Calculated properties

amorphous Si$_{3}$N$_{4}$, surface groups: 4.3 NH$_{2}$/nm² + 4.3 NH/nm², reaction Ru(tmm)(CO)3 → Ru(tmm)(CO)2* + CO (Ru(tmm)(CO)3 = tricarbonyl(trimethylenemethane)ruthenium) at a full inhibitor layer of hexafluoroacetylacetone (enol) (bound by Hhfac + NH2* → C5HO2F6* + NH3; 1.7 per nm²), less one molecule per cell,, 1.16 nm² of surface per supercell / r2SCAN+rVV10 (remark: an unconfirmed saddle; one patch of a glass that a learned potential made; the slab has a lower form) / reacting Ru-N distance at the transition state 2.79 Å / reacting Ru-C distance at the transition state 2.65 Å
a-SiO$_{2}$ with a surface OH coverage of 4.1 per nm², reaction [C4H12NSi]* + Ru(dmbd)(CO)3 → [C4H12NSi]Ru(dmbd)(CO)2* + CO (Ru(dmbd)(CO)3 = tricarbonyl(2,3-dimethylbutadiene)ruthenium) at a full inhibitor layer of bis(dimethylamino)dimethylsilane (bound by SiMe2(NMe2)2 + H* → SiC4H12N* + C2H7N; 2.1 per nm²), less one molecule per cell,, 1.45 nm² of surface per supercell / r2SCAN+rVV10 (remark: an unconfirmed saddle; one patch of a glass that a learned potential made; the reference layer relaxed to a lower form; the slab has a lower form) / reacting Ru-N distance at the transition state 2.79 Å / reacting Ru-C distance at the transition state 2.56 Å